Compound, Method, Remark, Result
the reaction HCOOH* + O* → HCOO* + OH* on Ru(10-15), harmonic transition-state theory on optB88-vdW//rev-vdW-DF2, "the same calculation in rev-vdW-DF2 missed its lab check on barriers; the barrier may be too low, as DFT didn't follow the whole path", "log10 of the forward rate constant in s⁻¹ at 200 °C, per site at unit coverages 10.0; log10 of the forward rate constant in s⁻¹ at 300 °C, per site at unit coverages 10.5; log10 of the forward rate constant in s⁻¹ at 400 °C, per site at unit coverages 10.9; log10 kb (s⁻¹ per site, unit coverages) at 300 °C 1.9"
surface reaction MoO2(NH2)Br2(ads) → MoO2(NH2)Br(ads) + Br(ads) on the Mo/N-terminated (001) plane of β-Mo2N, harmonic transition-state theory on rev-vdW-DF2, this method missed its lab check on barriers, "log10 k_fwd (s⁻¹) at 200 °C 11.7; log10 k_fwd (s⁻¹) at 300 °C 11.8; log10 k_fwd (s⁻¹) at 400 °C 11.9; log10 kb (s⁻¹ per site, unit coverages) at 300 °C 0.0"